Calculated properties

At the DFT (r2SCAN) level, a defect pair of a Fe atom occupying a Ga lattice site and a Cd atom occupying a Ga lattice site in hexagonal gallium(III) nitride (lowest-energy structure taken separately for each charge) (remark: not checked against measurements) shows a relaxation volume (charge 0) of 7.9 Å³, a slope of the formation energy with tensile biaxial strain in the (001) plane (charge 0) of -120 meV/%, a slope of the formation energy with tensile strain under uniaxial stress along [100] (charge 0, minimum over orientations) of -59 meV/% and a slope of the formation energy with tensile strain under uniaxial stress along [100] (charge 0, maximum over orientations) of -5 meV/%.
According to r2SCAN+rVV10, the band of the Si-O stretch of OH bonded to Si (mixed with the bend of OH bonded to Si; motion of the slab's own bonds; 5 modes per cell) at the reacting site after the step O-H* + HfCl4 → O-HfCl3* + HCl on OH–Si(111) with one OH on every atop site (cell area 1.2 nm²) (remark: an idealized termination; the product may have lower forms) has a mean length of the stretching bonds of 1.658 Å, a Cartesian force constant between the bond's two atoms (along the bond) of 24.2 eV/Å² and a share of the named motion in the band of 68 %.
At the optB88-vdW//rev-vdW-DF2 level, the reaction CH3N(C)CHCO* → CH3N(C)CH* + CO* on Co(0001) (remark: the same calculation in rev-vdW-DF2 missed its lab check) shows an activation barrier from the adsorbed reactant of 0.72 eV.
According to DFT-PBEsol, an isolated Pt adatom at the A-type step (square microfacet) of Ru(0001) (remark: the same calculation in r2SCAN+rVV10 missed its lab check on barriers) has a hopping barrier on the upper terrace of 0.321 eV, a hopping barrier along the step's foot of 0.831 eV, a barrier for descending the step by a hop, from its upper edge of 0.694 eV, a Ehrlich-Schwoebel barrier by a hop (descent saddle less terrace saddle) of 0.254 eV, a barrier for descending the step by exchange, from its upper edge of 0.792 eV and a Ehrlich-Schwoebel barrier by exchange (descent saddle less terrace saddle) of 0.352 eV.
At the PBEsol at r2SCAN's lattice level, a defect pair of a N atom occupying an O lattice site and a Mg atom occupying a Zr lattice site in m-zirconium dioxide (C1-symmetric defect at the 3-fold O site, q = 0) shows a bond length N-O (at the defect) of 1.364 Å.
According to binary-encounter-Bethe (BEB) theory on G0W0 levels//ωB97X-D3(BJ), gaseous IrH (name: iridium monohydride) (remark: not checked against measurements) has a total electron-impact ionization cross section at 10 eV of 0.516 Å², a total electron-impact ionization cross section at 12 eV of 1.53 Å², a total electron-impact ionization cross section at 15 eV of 3.09 Å², a total electron-impact ionization cross section at 20 eV of 5.07 Å², a total electron-impact ionization cross section at 30 eV of 7.23 Å² and a total electron-impact ionization cross section at 50 eV of 8.55 Å².
At the r2SCAN+rVV10//rev-vdW-DF2 level, CH4(ads) → CH3(ads) + H(ads) on Rh(211) with a preadsorbed CH3 density of 7.5 nm⁻² (surface cell area 1.07 nm²) (remark: not checked against measurements; the slab's lower magnetic state isn't used) shows a reaction energy (each species adsorbed separately) of 0.75 eV.
According to hybrid DFT (HSE06), an In dangling bond (back-bonded to two P and one O) near the HfO2/In-terminated InP(001) interface (depth 1.0 Å in InP from interface 2, between its lower cation-terminated (001) face and HfO2) (remark: one site in one model; one charge is only metastable; the carrier is trapped on other atoms nearby; a charge may be bound only by the small cell; this method failed its lab check on Si and SiC) has a transition level above valence band of amorphous HfO2 (0/-1) of 3.25 eV and a transition level below conduction band of amorphous HfO2 (0/-1) of 2.30 eV.
At the HSE06 on r2SCAN+rVV10 geometries level, tin-doped ZrO2 in the polar Pca2_1 phase, Sn on 6.25% of cation sites (Zr30Sn2O64 SQS (one configuration), (111) film strained biaxially by -2%, collective polarization reversal with role reversal of polar and spacer layers) shows a theoretical band gap (at the transition state) of 5.44 eV.
According to rev-vdW-DF2, Ni(CO)4* → Ni(CO)3* + CO* over NiSi(111) terminated by Ni and Si, CH3 precoverage 3.5 nm⁻² (surface cell area 1.16 nm²) (remark: this method missed its lab check on clean surfaces' barriers; the layer rearranges into a higher form than its reference, and a lower one may exist; it binds differently on the clean surface; the clean surface's value is doubtful) has an energy of the transition state less that on the clean surface, both relative to the gas of 0.98 eV.
According to LDA on r2SCAN+rVV10 geometries, an unsupported (101) nanosheet comprising 8 cationic layers of orthorhombic Pca21-Hf0.5Zr0.5O2 (polar c axis, alternating Hf and Zr planes, 1 O adsorbed as peroxide on each surface per 37 Å² cell) (remark: not checked against measurements) has an energy of the crystal that it was cut from relative to the bulk monoclinic (P21/c) phase of 43.3 meV per cation.
At the HSE06 ΔSCF on r2SCAN geometries level, a Ga atom (with a share of the trapped electrons; neighbours O at 1.90, 1.91, 1.93 and 2.21 Å; nearest metal Ga at 2.48 Å; 1.76 Å from the defect) at an O vacancy with one H 2.6 Å away (charge -1; as H on metal; the missing O was bonded to 4 Ga; the metals nearest to the vacant site are Ga at 1.5 Å, Ga at 1.8 Å, Ga at 2.3 Å, Ga at 2.3 Å and Ga at 3.3 Å) in Ga2O3 (amorphous) (remark: not checked against measurements; a learned potential made the glass; metals trap two of the electrons; without the cell's charged background, about 0.2 eV higher per unit of positive charge) shows a core-level Ga 2p binding-energy shift (relative to its element's mean in the defect-free film) of -0.71 eV.
At the rev-vdW-DF2 level, solid AlBi(tBu)3(Et)3 (molecular crystal, space group P21/c, 4 formula units per primitive cell) shows a density of 1.506 g/cm³ and a lattice constant along the unique axis of 9.638 Å.
At the LAK ΔSCF on r2SCAN geometries level, a Ti atom (bonded to 5 N at 1.99 to 2.16 Å; 2.2 Å from the defect's centre; in the electrode's outer plane) at C on O's site (in the electrode's outer plane) in a stack of TiN(001)/a-Ta2O5/TiN(001) (+5.2 O/nm²) (remark: atoms' shifts narrowly missed their lab check; one small model of the interface; includes a wider rearrangement of the stack; atoms move off their sites) shows a core-level Ti 2p binding-energy shift (relative to the same atom without the defect) of -0.55 eV.
According to HSE06 on r2SCAN geometries, an O atom (bonded to 2 In and 1 Ga; 2.74 Å from the defect) at an O vacancy with one H 3.5 Å away (charge -1; as H on metal; the missing O was bonded to 1 In, 1 Ga and 1 Zn; the metals nearest to the vacant site are Zn at 1.7 Å, In at 1.9 Å, In at 2.4 Å, Zn at 3.3 Å and In at 3.4 Å) in In-Ga-Zn oxide (amorphous, 2:1:2 metal atomic ratio) (remark: such values missed their lab check; a learned potential made the glass; it may ionize in a larger cell; metals trap two of the electrons, and in HSE06 such forms are almost never as stable as charge +1) has a quadrupole coupling C_Q of ¹⁷O of 5.37 MHz.
According to r2SCAN+rVV10, a C atom (bonded to N and 3 C; C-N 1.49 Å, C-C 1.53 to 1.54 Å) of intact adsorbed W(NtBu)2(NMe2)2 on bare C54-TiSi2(001) (coverage 0.64 per nm²) (remark: the thin slab distorts; the surface is metastable, as it has a lower form; partly dissociated, with a bond stretched by over 18%; a bond of the surface opens) has a height above the adsorbate-free surface's top heavy atom of 3.3 Å.
According to r2SCAN with semicore states, an In atom (bonded to 5 O at 2.11 to 2.18 Å) in a-InGaO (In:Ga = 1:1) (quenched, defect-free, sample ID 5) (remark: such values missed their lab check, which had only other elements; a learned potential made the glass) has a quadrupole coupling C_Q of ¹¹⁵In of 224 MHz.
According to HSE06-D3(BJ)//r2SCAN+rVV10 with a CCSD(T) cluster correction, the etch step (*Ge)GeH2F + HF(g) → *GeH + GeH2F2(g) (HF breaking the last Ge-Ge back bond) on Ge(111), with one H on each top Ge atom (1.25 nm² cell) (remark: not checked against measurements) has an adsorption energy before reaction (negative if bound) of -0.35 eV, a reaction energy (from the separated reactants to the separated products) of 0.03 eV, a reaction energy (from the separated reactants to the adsorbed products, before desorption) of -0.12 eV and a desorption energy of the gaseous product of 0.14 eV.
At the PBEsol ΔSCF on r2SCAN+rVV10 geometries level, a Cl atom (bonded to W, and to Ir of the surface; Cl-W 2.78 Å, Cl-surface Ir 2.38 Å) of intact adsorbed WOCl4 on Ir(111) (clean surface) (at a coverage of 0.98/nm²) (remark: not checked against measurements; partly dissociated, with a bond stretched by over 18%; at best metastable, as a reacted form is lower) shows a core-level Cl 2p3/2 binding-energy shift (relative to Cl bonded to W in gaseous WOCl4, after adding the adsorbate-free surface's work function) of -2.53 eV.
At the DFT (r2SCAN) level, Hf at the coincidence-type interphase boundary between (111)-oriented Cu and (0001)-oriented, Ta-terminated trigonal Ta2N (areal solute density 1/0.72 nm⁻², commensurate 13:9 surface cells, θ = 13.9°, ε(Ta2N) = -1.2%, -1.2%) (remark: this method missed its lab check; an idealized interface, with no sites tried inside the Ta2N; the conductor would break within itself first) shows a Rice-Wang change in the work of separation per solute atom (negative if embrittling) (solute on the Cu fracture surface) of 0.07 eV and a change in the work of separation per area (solute on the Cu fracture surface) of 0.02 J/m².
According to r2SCAN-D4//ωB97X-D3(BJ), the gas-phase dissociative electron attachment e⁻ + GaCp3 → GaCp2 + Cp⁻ (remark: not checked against measurements) has a thermochemical threshold energy at 0 K of 0.71 eV.
According to PBEsol ΔSCF on r2SCAN+rVV10 geometries, an O atom (bonded to C, and to 2 Mo of the surface; one of 2 alike) of intact adsorbed Cr(CO)6 on bare Mo(110) (coverage 0.89 per nm²) (remark: not checked against measurements) has a core-level O 1s binding-energy shift (relative to O bonded to C in gaseous Cr(CO)6, after adding the adsorbate-free surface's work function) of -3.65 eV.
At the harmonic transition-state theory on rev-vdW-DF2 level, the reaction Ti(N(CH3)2)4* + H* → Ti(N(CH3)2)3* + HN(CH3)2* on Si/Ti-terminated Ti5Si3(0001) (remark: this method missed its lab check on barriers; the program warned about an electronic state; an H atom lies under the surface at this top, so a lower path may exist; a much lower path may exist; only an estimate, as no saddle converged) shows a log10 of the forward rate constant in s⁻¹ (200 °C, per site at unit coverages) of -5.1, a log10 of the forward rate constant in s⁻¹ (300 °C, per site at unit coverages) of -1.9, a log10 of the forward rate constant in s⁻¹ (400 °C, per site at unit coverages) of 0.5 and a log10 of the backward rate constant in s⁻¹ (300 °C, per site at unit coverages) of 1.7.
At the HSE06 on r2SCAN geometries level, a Zn atom (bonded to 5 O; 3.99 Å from the defect) at interstitial H (charge +1; as a hydroxyl; nearest metals Ga at 2.5 Å, Ga at 2.6 Å, Ga at 2.6 Å, Ga at 3.1 Å and Ga at 3.2 Å) in In-Ga-Zn oxide (amorphous, 1:4:1 metal atomic ratio) (remark: such values missed their lab check; a learned potential made the glass) shows a quadrupole coupling C_Q of ⁶⁷Zn of 15.6 MHz.
According to DD-PBE0 on HSE06 geometries, a defect pair of a Zn atom occupying a Ga lattice site and a Mg atom occupying a Ga lattice site in zinc-blende gallium(III) phosphide (charge -1, spin 1/2, about Cs symmetry, nucleus: P with 2 Ga at 2.32 Å, 1 Zn at 2.36 Å and 1 Mg at 2.52 Å, with the most spin) (remark: probably depends on the cell's size; the isotropic part lacks core polarization) has an isotropic ³¹P hyperfine coupling a of 40.1 MHz and an axial ³¹P hyperfine coupling b (A∥ = a + 2b) of 92.3 MHz.
At the DFT (r2SCAN) level, Ge on Ga's site with added H near the interface of Al2O3 on GaN(0001) (d = 3.5 Å into GaN, interface 1: Ga-polar GaN(0001)/Al2O3) (remark: one site in one model; not checked against measurements) shows a binding energy (positive if bound) relative to a free H atom (charge +1 before and after) of -0.18 eV and a binding energy (positive if bound) relative to a free H atom (Fermi level at the CBM of GaN) of 1.14 eV.
At the RPBE//rev-vdW-DF2 level, Al(N(CH3)2)3* + RuCl4* → Al(N(CH3)2)3Cl* + RuCl3* on the Al/Ru-terminated RuAl(110) surface (remark: further bonds break past the saddle) shows an activation barrier from the separately adsorbed reactants of 0.97 eV.
At the HSE06 ΔSCF on r2SCAN geometries level, the O atom (of those within 4 Å) whose 1s level changes most at interstitial H (charge -1) in amorphous In-Ga-Zn oxide (In:Ga:Zn = 1:3:2) (remark: not checked against measurements; a learned potential made the glass; without the cell's charged background, about 0.2 eV higher per unit of positive charge; some sites aren't minima in HSE06; some sites include a lasting rearrangement of the glass; most sites probably have a lower form) shows a core-level O 1s binding-energy shift (relative to its element's mean in the defect-free film, mean over the 6 sites where it's bonded to 1 In, 1 Ga and 1 Zn) of -0.75 eV and a core-level O 1s binding-energy shift (relative to its element's mean in the defect-free film, mean over the 4 sites where it's bonded to 1 In, 1 Ga and 2 Zn) of -0.51 eV.
At the DFT (r2SCAN) level, an O atom (bonded to 3 In; 3.98 Å from the defect) at interstitial H (charge -1; as H on metal; nearest metals In at 1.8 Å, In at 3.1 Å, In at 3.4 Å, In at 3.5 Å and In at 3.5 Å) in In-Ga-Zn oxide (amorphous, 4:1:1 metal atomic ratio) (remark: not checked against measurements; a learned potential made the glass; usually not the lowest form at this charge; without the cell's charged background, about 0.2 eV higher per unit of positive charge; with the core hole its sign may differ) shows an initial-state O 1s binding-energy shift (relative to its element's mean in the defect-free film) of -0.61 eV and an initial-state O 1s binding-energy shift (relative to the same atom without the defect) of -0.07 eV.
At the HSE06 ΔSCF on r2SCAN+rVV10 geometries level, a C atom (in a molecule with no bond to the surface; bonded to H, N and 2 C; one of 2 alike) of intact adsorbed SiH3(NiPr2) on a-SiO2 (4.1 OH/nm²) (at a coverage of 0.69/nm²) (remark: not checked against measurements; one small patch, and a learned potential made the glass; the surface is metastable, as it has a lower form; at best metastable, as a reacted form is lower) shows a core-level C 1s binding-energy shift (relative to C bonded to H, N and 2 C in gaseous SiH3(NiPr2)) of 0.14 eV.
According to DD-r2SCAN, a N atom occupying an O lattice site in cubic magnesia (MgO) [#225] (μ_tot(q = +1) = 2 μB, μ_tot(q = 0) = 1 μB) has a mass-weighted displacement ΔQ between the charge states (+1/0) of 1.46 amu^½ Å and a largest displacement of an atom between the charge states (+1/0) of 0.12 Å.
At the r2SCAN+rVV10 level, the ligand transfer F* + AlCl(CH3)2 → CH3* + AlFCl(CH3), which hands CH3 to a top Hf atom (originally bonded to 6 F; already with 2 CH3 in place of as many F) on HfF4 (100) (1.52 nm² surface cell) (remark: not checked against measurements; other bonds change too) shows a reaction energy (from the separated reactants to the adsorbed products, before desorption) of -0.70 eV.